We ran PBEsol on HSE06 geometries on a gallium–indium defect pair (Ga(Sn)–In(Sn)) in rutile SnO2 (P42/mnm) (charge -1, spin 1/2, about Cs symmetry, nucleus: Sn with 6 O at 2.05 to 2.09 Å, 3.61 Å from the atom with the most spin) (remark: the isotropic part lacks core polarization) and found that its isotropic ¹¹⁹Sn hyperfine coupling a is 38.9 MHz and its axial ¹¹⁹Sn hyperfine coupling b (A∥ = a + 2b) is -0.29 MHz.